DFT results

crystal; symmetry; functional; volume [Å³/atom]
Sc2GeSe5; P1; r²SCAN+rVV10; 24.8